Calculations on a Sb substitutional on Te (site 3 of 4) in trigonal MgCd$_5$S$_2$Te$_4$ in P3m1 (1 out of 12) with BEEF-vdW (remark: doubtful: it includes the strain energy of another functional's geometry) yield a substitution energy E$_{sub}$ of 1.5 eV.